Simulation summary

At the HISS level, Al₅Ir (Pmmm, no. 47) (+2.4% biaxial strain in the (010) plane, other dimensions held) shows a theoretical energy gap of 0.00 eV.
According to DFT-HSE06, B₇N₅P₂ (I4̄m2, no. 119) (at 5 GPa) has a theoretical energy gap of 1.52 eV.
At the DFT-r2SCAN level, gamma-MoC (+3% biaxial strain in the (10-10) plane, other dimensions held) shows a near-Fermi-level density of states (DOS, window half-width ≈ 0.2 eV) of 0.210 states/eV per atom, a mean Fermi velocity ⟨vF⟩ of 5.353 10⁵ m/s, a strain energy of 50.06 meV atom⁻¹ and a direction-averaged in-plane stress σip (positive for tension) of 24.15 GPa.
According to PET-OMat-S (machine-learned potential), Al₃PtZr₃Ge₂ (P6̄2m, no. 189) has an elastic stiffness c44 of 68.86 GPa, a Poisson's ratio from the Hill-averaged bulk and shear moduli of 0.378, a polycrystalline longitudinal elastic wave velocity vl of 4.722 km/s, a speed of sound (shear waves, polycrystal) of 2.093 km/s and a θD from the mean sound velocity of 269.5 K.
According to DFT (LDA), MgBa (Pmma, no. 51) has a theoretical energy gap of 0.00 eV.
According to PBEsol+D3(BJ)-ATM+SOC, NaAgPo (P4/nmm) has an elastic stiffness c44 of 0.93 GPa and a Poisson's ratio from the Hill-averaged bulk and shear moduli of 0.415.
According to DFT-PBEsol, CdBaOSe (P6₃mc, no. 186) has an average volume per atom of 24.7 Å^3/atom.
At the PET-MAD-S 1.6 (machine-learned potential) level, MgK₂GeS₄ (I4̄2m, no. 121) shows a GH of 16.53 GPa, a Young's modulus E in the Hill approximation of 41.62 GPa, an elastic stiffness c11 of 52.30 GPa, an elastic stiffness c12 of 12.96 GPa, an elastic stiffness c13 of 10.59 GPa and an elastic stiffness c33 of 93.65 GPa.